Calculated properties

rev-vdW-DF2 run on H2O* ⟶ OH* + H* on a 15.3 nm⁻² Si-precovered, Si-terminated IrSi(011) surface (b < a < c), in-plane cell area 1.57 nm² (remark: not checked against measurements; the surface itself rearranges; the layer is metastable) finished: ΔE_r (each adsorbed species calculated separately) = -1.80 eV
LAK on r2SCAN geometries run on amorphous indium gallium zinc oxide with an atomic ratio of In:Ga:Zn = 4:1:1, O atom (neighbours In at 2.09 Å (which has 6 O), In at 2.13 Å (6 O), In at 2.13 Å (6 O); 2.45 Å from the defect) at an O vacancy holding one H (charge -1; as H on metal; the missing O was bonded to 4 In; nearest metals In at 1.6 Å, In at 2.0 Å, In at 2.3 Å, In at 2.7 Å and In at 3.8 Å) (remark: such values missed their lab check; a learned potential made the glass; it may ionize in a larger cell; metals trap two of the electrons, and in HSE06 such forms are almost never as stable as charge +1) finished: ¹⁷O quadrupolar coupling constant C_Q = 4.83 MHz, electric field gradient asymmetry parameter = 0.33
r2SCAN+rVV10 run on AlN(10-10) passivated by one NH2 on each outermost Al and one H on each outermost N, with 8.6 HCl per nm² adsorbed, surface area of 0.93 nm² per cell (remark: a rebuilt layer, which a real surface needn't reach) finished: lowest empty level of the top half of the slab, measured from vacuum = -1.71 eV
r2SCAN+rVV10 run on polar orthorhombic (Pca21) Hf0.75Zr0.25O2 with Sc on 12.5% of the cation sites and compensating vacancies on 3.12% of the O sites, stress-free, one quasi-random Hf21Zr7Sc4O62 cell, uniform polarization reversal through the tetragonal structure finished: volume per cation at the transition state = 33.10 Å^3, computed electronic band gap (at the transition state) = 4.50 eV
GGA-PBEsol run on antimony substituted on an Si site at the coincidence interface of tetragonal MoSi2(110) with O-terminated low (α) quartz SiO2(0001), interfacial solute density of one atom per 1.59 nm², 9:7 surface cells in coincidence at 19°, SiO2 side strained by 4.4% and 4% (remark: the same calculation in r2SCAN missed its lab check; an idealized interface, with no sites tried inside the SiO2; the partner has distorted; the conductor would break within itself first; the fracture surfaces are metastable; the bare oxygen-rich face may have a lower form) finished: Rice-Wang change in cleavage work per impurity atom (negative when embrittling), impurity left on the MoSi2 side of the cleaved interface = -1.73 eV
ωB97M-V//ωB97X-D3(BJ) run on homogeneous gas reaction in which Ru(PF3)4 oxidatively adds CH4 to afford RuH(CH3)(PF3)4 (remark: this method missed its lab check on activation energies) finished: activation enthalpy at 298 K relative to the separated reactants on the singlet surface = 8.0 kJ/mol
HSE06-D3(BJ)//r2SCAN+rVV10 with a ωB97M-V cluster correction run on α-cristobalite SiO2(101) with 4.9 single silanols per nm², reaction O-WF5* + glycol → O-WF4(OCH2CH2OH)* + HF (co-reactant's ligand exchange; following O-H* + WF6 → O-WF5* + HF; the grafted W is bonded to one O of the surface), 1.63 nm² cell (remark: not checked against measurements) finished: pre-reaction adsorption energy (negative = energetically favorable) = -1.07 eV, ΔE from infinitely separated reactants to infinitely separated products = -0.49 eV, relative energy of the adsorbed product state before desorption (separated reactants = 0) = -0.99 eV, desorption energy of the gas-phase product = 0.50 eV
r²SCAN run on amorphous In-Zn oxide (In:Zn = 1:2), O atom (neighbours Zn at 2.07 Å (which has 4 O), Zn at 2.12 Å (4 O), In at 2.16 Å (5 O), In at 2.20 Å (5 O); 3.0 Å from the defect) at an O vacancy holding one H (charge +1; as H on metal; the missing O was bonded to 1 In and 3 Zn; nearest metals Zn at 1.9 Å, Zn at 2.0 Å, In at 2.3 Å, Zn at 2.6 Å and Zn at 3.4 Å) (remark: such values missed their lab check; a learned potential made the glass) finished: ¹⁷O quadrupolar coupling constant C_Q = -3.09 MHz, electric field gradient asymmetry parameter = 0.37
PBEsol on r2SCAN geometries run on initially bare Cu(111), then modified (added O: 1.5 per nm²), recoil ejection of O from the surface, kick along the outward normal to the O atom, which has 3 O-Cu bonds to the surface and is outermost, 0.66 nm² cell at 0 K (remark: the same calculation in r2SCAN missed its lab check on differences between elements' cohesive energies) finished: energy to remove a neutral O atom to infinity without relaxation = 5.28 eV
RPBE-D3//r2SCAN+rVV10 run on Si2Cl6 adsorbed on the clean GaAs(110) surface, molecular adsorbate, areal density 0.74 nm⁻² (remark: the same calculation in r2SCAN+rVV10 missed its lab check; at best metastable, as a reacted form is lower in r2SCAN+rVV10) finished: energy of adsorption, negative when adsorption is favorable = -0.52 eV
r²SCAN run on t-phase ZrO2 (space group P42/nmc) with 6.25 cation% Y and 3.12 cation% W, zero external stress, random alloy modelled by one Zr29Y2WO64 SQS (remark: not checked against measurements) finished: average ion-clamped dielectric constant ε_∞ = 5.04
HSE run on 4H-silicon carbide (P63mc, No. 186), nearest-neighbor Mg_{Si}–Sc_{Si} pair, 4H polytype, charge 0, spin 3/2, on the hexagonal site of Si and the quasi-cubic site of Si, about Cs symmetry, nucleus: Mg with 4 C at 2.08 to 2.12 Å, part of the defect, 2.08 Å from the atom with the most spin (remark: the ground state is unsure; the isotropic part lacks core polarization) finished: smallest-magnitude principal value of the ²⁵Mg hyperfine tensor = 8.10 MHz, ²⁵Mg principal hyperfine coupling constant of intermediate magnitude = 8.75 MHz, largest-magnitude ²⁵Mg A-tensor eigenvalue = 10.9 MHz
HSE run on Pt_Si associated with H near the interface between SiO2 and Si(001), model 3, distance from interface 1 into the Si: 3.4 Å (remark: one site in one model; the passivant doesn't stay bonded at the defect; this method missed its lab check) finished: 195Pt isotropic hyperfine interaction at the main spin-bearing atom, charge state 0 = -225.3 MHz
GGA-PBEsol run on 5-atom Mg cluster on CH3-covered Si(111) with full coverage of one CH3 on each top-layer Si atom, unreacted adsorbed state (remark: the same calculation in r2SCAN+rVV10 missed its lab check; a larger cell may hold a lower, longer shape; the flat form may be barely stable, or a saddle) finished: relative energy of the upright or heaped isomer with respect to the flat-lying isomer = -0.65 eV
HSE run on interstitial hydrogen in amorphous indium tin zinc oxide (In:Sn:Zn = 4:1:1), 150-atom supercell, sample 3, E_F at the CBM, referenced to ½H2 (remark: a learned potential made the glass; the activation energy is too high, to judge by measurements on In-Ga-Zn oxides) finished: formation plus migration energy for long-range diffusion, from the lowest-energy site, charge state +1 = -0.35 eV
harmonic transition-state theory on RPBE//rev-vdW-DF2 run on reaction Ti(N(CH3)2)2Cl2* → Ti(N(CH3)2)2Cl* + Cl* on Al-terminated Al3Ti(110) precovered with 8.6 Cl per nm², in-plane cell area 1.4 nm² (remark: the surface itself rearranges; the layer rearranges into a higher form than its reference, and a lower one may exist; may include a further rebuilding of the surface; the layer is metastable; only an estimate, as no saddle converged; may be too fast, as any rise to the separated fragments isn't counted) finished: log10 of the unblocked reaction probability per gas-surface encounter at 300 °C (no blocking by the layer) = -26.1